First-principles data

formula	symmetry	functional	result
YRhZnGe2	I-4m2	DFT-r2SCAN	resistivity times mean free path along worst axis 21.2 ×10⁻¹⁶ Ω m²
Ca2Mg2Al15	R-3m	DFT-r2SCAN	resistivity times mean free path along worst axis 14.6 ×10⁻¹⁶ Ω m²
La3Fe7Al2	R-3m	DFT-r2SCAN	resistivity times mean free path along worst axis 33.3 ×10⁻¹⁶ Ω m²
NiRu3Sb12	R-3	r²SCAN+rVV10	resistivity times mean free path along worst axis 41.7 ×10⁻¹⁶ Ω m²
GdGa6	P4/nbm	DFT-r2SCAN	resistivity times mean free path along worst axis 58.4 ×10⁻¹⁶ Ω m²
In2AsSe	R-3m	DFT-r2SCAN	resistivity times mean free path along worst axis 20.8 ×10⁻¹⁶ Ω m²
Ag3Au4Al2	C2/m	DFT-r2SCAN	resistivity times mean free path along worst axis 17.5 ×10⁻¹⁶ Ω m²
CaPd2Ga2	P4/nmm	DFT-r2SCAN	resistivity times mean free path along worst axis 21.0 ×10⁻¹⁶ Ω m²
Fe13Si2	P-1	DFT-r2SCAN	resistivity times mean free path along worst axis 14.0 ×10⁻¹⁶ Ω m²; spin polarisation of current 67 %
9R Li	R-3m	DFT-r2SCAN	resistivity times mean free path along worst axis 9.86 ×10⁻¹⁶ Ω m²
LaMoON2	P21/c	DFT-r2SCAN	resistivity times mean free path along worst axis 41.6 ×10⁻¹⁶ Ω m²
Ca2Ni3AlGe4	P-4m2	DFT-r2SCAN	resistivity times mean free path along worst axis 19.9 ×10⁻¹⁶ Ω m²
La2Y3Mg	P-1	DFT-r2SCAN	resistivity times mean free path along worst axis 38.0 ×10⁻¹⁶ Ω m²
In4BiTe2	I41/amd	r²SCAN+rVV10	resistivity times mean free path along worst axis 27.0 ×10⁻¹⁶ Ω m²
MnPd3Pt2	Cmmm	DFT-r2SCAN	resistivity times mean free path along worst axis 14.8 ×10⁻¹⁶ Ω m²
Ti6Bi2As	P-62m	DFT-r2SCAN	resistivity times mean free path along worst axis 40.8 ×10⁻¹⁶ Ω m²
Ni3Bi4	C2/m	DFT-r2SCAN	resistivity times mean free path along worst axis 19.6 ×10⁻¹⁶ Ω m²
BaLaMg4Pt2	Amm2	DFT-r2SCAN	resistivity times mean free path along worst axis 34.7 ×10⁻¹⁶ Ω m²
Sc2Zr3Zn3	Immm	DFT-r2SCAN	resistivity times mean free path along worst axis 41.9 ×10⁻¹⁶ Ω m²
La2NiAl	R3m	DFT-r2SCAN	resistivity times mean free path along worst axis 15.8 ×10⁻¹⁶ Ω m²
ZrFeBC	P4/nmm	DFT-r2SCAN	resistivity times mean free path along worst axis 44.9 ×10⁻¹⁶ Ω m²
Mg8InAl2	Imm2	DFT-r2SCAN	resistivity times mean free path along worst axis 14.7 ×10⁻¹⁶ Ω m²
Ti2AgAl3	R-3m	DFT-r2SCAN	resistivity times mean free path along worst axis 22.2 ×10⁻¹⁶ Ω m²; spin polarisation of current -48 %
Ba2GeSi3	Fmmm	DFT-r2SCAN	resistivity times mean free path along worst axis 52.6 ×10⁻¹⁶ Ω m²